First-principles data

Calculations on orthorhombic-I hafnium(IV) oxide in Pbca with DFT-PBE (remark: doubtful: it includes the strain energy of another functional's geometry) yield an energy difference ΔE with respect to the Pca21 phase of -18.01 meV per atom.